Simulation summary

amorphous Ga-Zn-O with Ga:Zn = 1:5, Zn atom (with a share of the trapped electrons; neighbours O at 1.92 and 2.07 Å; nearest metal Zn at 2.42 Å; 2.49 Å from the defect) at interstitial H (charge -1; as a hydroxyl; nearest metals Zn at 2.5 Å, Zn at 2.5 Å, Zn at 2.6 Å, Zn at 2.6 Å and Zn at 2.9 Å); r2SCAN (remark: a learned potential made the glass; it may ionize in a larger cell; metals trap two of the electrons, and in HSE06 such forms are almost never as stable as charge +1; includes a lasting rearrangement of the glass); change in atomic-sphere s occupancy Δns (same atom, with the defect minus without) 0.14
gaseous Mo(NHSiH2NHSiH2N(CH3)2)(N(CH3)2)3; r²SCAN-D4//ωB97X-D3(BJ); relative energy of the triplet state (singlet taken as zero) 23.0 kJ/mol
β-trisilicon tetranitride (P63/m, #176), substitutional P on the Si site, 1E20 defects/cm3 of charge -3, P shifted off its lattice site (interstitial-like, adjacent vacancy), no phonon scattering by carriers, single-mode RTA, 300 K; PBEsol (partly with r²SCAN force constants) + T-matrix and Boltzmann transport (remark: the same calculation in r2SCAN missed its lab check on dopants that give free carriers; the defect's scattering is probably a little low; may not be converged in the phonon mesh; this method makes the pure crystal's conductivity far too high); ν at 50% cumulative κL 2.6 THz; mean free path below which phonons carry 50% of the heat 360 nm
gaseous Hthd, name: 2,2,6,6-tetramethyl-3,5-heptanedione (enol); binary-encounter-Bethe (BEB) theory on G0W0 levels//ωB97X-D3(BJ) (remark: not checked against measurements); peak position of the electron-impact ionization cross section 77 eV
sinoite (disilicon dinitride oxide), pair made of substitutional B on the Si site and antisite O on the N sublattice, charge -1, spin 1/2, about C1 symmetry, nucleus: O with 2 Si at 1.62 to 1.63 Å, part of the defect, 2.8 Å from the atom with the most spin; r²SCAN on HSE06 geometries (remark: this charge is never the stable one); ¹⁷O quadrupolar coupling constant CQ -5.01 MHz; atomic spin population (Voronoi partitioning) 0.002 electrons
AlN(10-10) surface with each top-layer Al capped by one NH2 and each top-layer N by one H, band of the scissor of NH2 bonded to Al and Hf (one mode per cell) at the reacting site before the step N-H* + N-Hf(NH2)3* → (N)2Hf(NH2)2* + NH3 (earlier: HfCl4 binds at N-H and loses Cl as HCl, then NH3 replaces the grafted group's Cl with NH2, releasing HCl (three times)), 0.9 nm² supercell; rev-vdW-DF2; harmonic vibrational wavenumber ν̃ 1551 cm⁻¹
hydroxylated α-Al2O3(1-102) surface with 4.1 terminal and 4.1 bridging OH groups per nm², C atom (in CH3; bonded to 3 H, and to Al of the surface) of reacted AlMe3 (split into C2H6Al (on Al and O) and CH3 (on Al)), 0.82 nm⁻² coverage; r²SCAN ΔSCF on r²SCAN+rVV10 geometries (remark: not checked against measurements; other products may be lower); C 1s core-electron binding energy shift (ΔCEBE) relative to C attached to 3 H and Al in an isolated Al(CH3)3 molecule -1.94 eV; initial-state term of the carbon 1s core-level shift (CLS), taking carbon bonded to 3 H and Al in an isolated Al(CH₃)₃ molecule as zero -0.80 eV; final-state relaxation contribution to the C 1s BE shift with respect to the C atom bonded to 3 H and Al in the gas-phase trimethylaluminium molecule -1.14 eV
α-quartz germanium(IV) oxide, pair made of substitutional Al on the Ge site and substitutional N on the O site, charge 0, spin 1, about C1 symmetry, nucleus: O with 1 Al at 1.71 Å and 1 Ge at 1.72 Å, 2.76 Å from the atom with the most spin; HSE06; isotropic hyperfine parameter a for ¹⁷O -5.98 MHz; anisotropic part b of the ¹⁷O hyperfine interaction (A∥ = a_iso + 2b) -4.15 MHz; ¹⁷O quadrupolar coupling constant CQ -5.87 MHz; quadrupole asymmetry parameter 0.15; atomic spin population (Voronoi partitioning) 0.047 electrons; l = 0 projected spin population in the atom's PAW sphere 0.002 electrons
SrO in the rock-salt structure with Mg occupying 1 of the 16 Sr sites in the cell, unstressed R3m structure, pseudo-cubic axes ordered a ≤ b ≤ c; PBEsol on r²SCAN+rVV10 geometries (remark: not checked against measurements); mean O Born charge Z* parallel to a -2.42 e; mean Born effective charge Z*bb of O -2.42 e; avg. O Born effective charge (BEC, cc component) -2.42 e
otherwise H-terminated Si(111), band of the Si-Si stretch of SiH3 bonded to Si (mixed with the Si-Si stretch of SiH2 bonded to two Si; motion of the slab's own bonds; one mode per cell) at the reacting site after the step Si2H6(g) → Si2H5* + H* (at two neighbouring top atoms (bare Si and bare Si)), 1.2 nm² supercell; r²SCAN+rVV10 (remark: the product may have lower forms; less sure, as it couples to atoms that were held); weight of the assigned motion in the band 52 %
abstraction In(CH3)3(g) + O(g) → In(CH2)(CH3)2(g) + OH(g); ωB97M-V//ωB97X-D3(BJ) (remark: this method missed its lab check on activation energies; the saddle lies below the separated products); activation enthalpy at 298 K relative to the separated reactants on the triplet surface -50.4 kJ/mol
surface reaction CH3OH* → CH3O* + H* over Ir(111) in the presence of 1.9 adsorbed acac groups per nm², 1.61 nm² cell, acac: acetylacetonate; harmonic transition-state theory on RPBE//rev-vdW-DF2 (remark: the barrier may be too high, as the path starts above the reactants' lowest state); log10 kb (s⁻¹ per site, unit coverages) at 300 °C 9.5
a shorted capacitor of polar (Pca21) ZrO2 (001) between Mo(110) electrodes, 8 cation planes thick, bcc Mo strained to fit the film, abrupt single-domain model, polarization counted from cubic fluorite, with 1/2 O removed and 1/2 F added for each outermost cation at its top interface, polarized toward the top interface, at the interface that the polarization points toward; r²SCAN+rVV10 (remark: not checked against measurements); furthest extent of the film's oxygen beyond its last cation layer towards the electrode 0.84 Å
non-crystalline In–Ga–Zn oxide with [In]:[Ga]:[Zn] = 1:2:1, Ga atom (bonded to 4 O; 3.21 Å from the defect) at an O vacancy holding two H (charge +2; as one H on metal and a hydroxyl; the missing O was bonded to 2 In, 1 Ga and 1 Zn; nearest metals Zn at 2.0 Å, In at 2.2 Å, In at 2.3 Å, Ga at 2.5 Å and In at 3.4 Å); LAK on r²SCAN geometries (remark: such values missed their lab check; a learned potential made the glass); ⁷¹Ga quadrupolar coupling constant C_Q 13.7 MHz
Ge4SeS3 (P-1, #2), substitutional Ir on the Ge site, at the 2i position of the ordered alloy, a site surrounded by 2 S and 1 Se atoms at 2.48 Å on average; DD-RSH-CAM; most positive stable charge 1 e; lowest stable net charge -3 e
monoclinic HfO2 (P21/c), Ca on Hf's site next to interstitial F, charge -3, atom: Ca with 7 O at 2.23 to 2.47 Å and 1 F at 2.47 Å, part of the defect; r²SCAN ΔSCF (remark: such values missed their lab check, which had only other elements); Ca 2p core-level shift with respect to Ca_Hf in the -2 charge state 0.20 eV; initial-state Ca 2p binding-energy shift with respect to the Ca_Hf defect with charge -2 0.21 eV; final-state contribution to the Ca 2p core-level shift relative to Ca on the Hf site in charge state -2 -0.01 eV